Computed values

crystal & symmetry & functional & remark & Pugh ratio (K/G) & compressional wave velocity [km s⁻¹] & transverse wave speed c$_{T}$ [km s⁻¹] & average sound speed v$_{avg}$ [km s⁻¹] & θ$_{D}$ [K] & glass limit of κ$_{lat}$ [W/mK] \\
\hline
Ca2Y2Zn3 & R-3m & r2SCAN meta-GGA & metallic, and in good metals electrons carry most of the heat & 1.62 & 4.09 & 2.38 & 2.64 & 265 & 0.56 \\
C9H7N7 & Pc & r2SCAN+rVV10 & - & 2.63 & 4.16 & 2.09 & 2.34 & 331 & 1.0 \\